Simulation summary

| Crystal | Symmetry | System | Functional | Remark | Result |
|---|---|---|---|---|---|
| (2×1)-reconstructed Si(100) surface with each dimer atom capped by a single F | - | etch step (*Si)2(*SiF)SiF + HF(g) → (*Si)2SiF2 + *SiHF (HF breaking the Si-Si dimer bond; biaxially strained by +2%), in-plane cell area of 1.23 nm² | RPBE//r²SCAN+rVV10 | not checked against measurements | adsorption energy before reaction (negative if bound) -0.04 eV |
| glassy Ga2O3 | - | Ga atom (bonded to 4 O; 3.96 Å from the defect) at an O vacancy (charge +2; the missing O was bonded to 3 Ga; nearest metals Ga at 1.7 Å, Ga at 2.0 Å, Ga at 2.8 Å, Ga at 3.3 Å and Ga at 3.3 Å) | HSE06 on r²SCAN geometries | such values missed their lab check; a learned potential made the glass; includes a lasting rearrangement of the glass; the sign means little, as η is near 1 | quadrupole coupling C_Q of ⁷¹Ga 17.0 MHz |
| a-In–Ga–Zn–O with cation ratio In:Ga:Zn = 1:4:1 | - | O atom (bonded to 3 Ga; 1.77 Å from the defect) at an O vacancy (charge +2; the missing O was bonded to 3 Ga; nearest metals Ga at 2.4 Å, Ga at 2.8 Å, Ga at 2.9 Å, Ga at 3.2 Å and Ga at 3.3 Å) | r2SCAN | such values missed their lab check; a learned potential made the glass; includes a lasting rearrangement of the glass | quadrupole coupling C_Q of ¹⁷O 4.16 MHz; field-gradient asymmetry η 0.65 |
| amorphous Ga-Zn oxide (Ga:Zn = 1:2) | - | O atom (bonded to 1 Ga and 3 Zn; 3.25 Å from the defect) at an O vacancy (charge 0; the missing O was bonded to 3 Ga; nearest metals Ga at 1.4 Å, Ga at 1.7 Å, Ga at 2.4 Å, Zn at 3.4 Å and Zn at 3.7 Å) | LAK on r²SCAN geometries | such values missed their lab check; a learned potential made the glass; includes a lasting rearrangement of the glass | quadrupole coupling C_Q of ¹⁷O -1.98 MHz |
| a free-standing (211) film of 5 cation layers cut from antipolar orthorhombic (Pbca) HfO2 | - | indexed on a 10.0 × 5.2 × 5.0 Å cell, with 3 HF taken up on each face per 89 Å² cell | PBEsol on r²SCAN+rVV10 geometries | not checked against measurements; sensitive to the arrangement of H | magnitude of the difference between its faces' vacuum levels 0.00 eV |
| β-Si3N4(0001) with 6.0 NH2 and 6.0 NH per nm² | - | reaction N-H* + Cu(dmap)2 → N-Cu(dmap)* + Hdmap (first ligand exchange; dmap = 1-dimethylamino-2-propoxo), 1.50 nm² cell | transition-state theory on HSE06-D3(BJ)//r²SCAN+rVV10 with a ωB97M-V cluster correction | r2SCAN+rVV10 missed its lab check on barriers; the products lie above the transition state | log10 of the rate constant of crossing the barrier in s⁻¹ (from the adsorbed state, 100 °C) 1.0; log10 of the rate constant of crossing the barrier in s⁻¹ (from the adsorbed state, 200 °C) 3.5; log10 of the rate constant of crossing the barrier in s⁻¹ (from the adsorbed state, 300 °C) 5.1; log10 of the rate constant of crossing the barrier in s⁻¹ (from the adsorbed state, 400 °C) 6.2 |
| amorphous In-Ga-Zn oxide (In:Ga:Zn = 1:1:2) | - | O atom (bonded to 2 Ga and 1 Zn; 3.39 Å from the defect) at an O vacancy holding two H (charge +2; as one H on metal and a hydroxyl; the missing O was bonded to 1 Ga and 2 Zn; nearest metals Ga at 1.9 Å, Zn at 2.0 Å, Zn at 2.5 Å, Ga at 3.3 Å and Zn at 3.4 Å) | r2SCAN | such values missed their lab check; a learned potential made the glass | quadrupole coupling C_Q of ¹⁷O 4.76 MHz; field-gradient asymmetry η 0.12 |
| Hf-for-Si substitution near the HfO2/Si(001) interface | - | 2.7 Å into the Si from interface 2, the lower (001) face of Si against HfO2, at a site bonded to 4 Si | TASK | one site in one model; shallow levels aren't counted | stable charge across the gap of Si 0.00 e |
| amorphous GeSe2 | - | reaction Ge-Se + H2O → Ge-OH + H-Se of one molecule with one Ge-Se bond, at the bond with the lowest transition state found | r²SCAN+rVV10 | barely checked against measurements; a learned potential made the glass; probably about 0.2 eV too low, to judge by coupled cluster on molecules | activation barrier (from the molecule's lowest state beside the bond) 0.68 eV |
| w-aluminum nitride | - | defect pair of carbon substituting for nitrogen and oxygen substituting for nitrogen (C_N–O_N), defect charge +1, electron spin 1/2, point symmetry ~C1 | r²SCAN on HSE06 geometries | - | net spin on all the Al atoms 0.13 electrons; net spin on all the C atoms 0.59 electrons; net spin on all the N atoms 0.28 electrons; net spin on all the O atoms 0.00 electrons |
| a free-standing (111) film of 6 cation layers cut from polar orthorhombic (Pca21) ZrO2 | - | polar axis c, with 1 × (OH⁻ added on the positive face and H⁺ added on the negative face), doped with 2 Y for Zr and 1 O vacancy per 46 Å² cell, dopants in the outermost cation layer at the polarization's negative face | r²SCAN+rVV10 | not checked against measurements; includes a lasting rearrangement of the host; sensitive to the arrangement of H; the k-mesh can miss a band edge | ionisation energy (polarization's positive face) 6.53 eV; ionisation energy (polarization's negative face) 5.37 eV; electron affinity (polarization's positive face) 2.50 eV; electron affinity (polarization's negative face) 1.35 eV; theoretical band gap (counting any surface states) 4.0 eV |
| ruthenium | P63/mmc | solute Rh atoms | r2SCAN | this method missed its lab check on differences between solutes | equilibrium activation energy of diffusion by vacancies, from its most stable site 5.04 eV |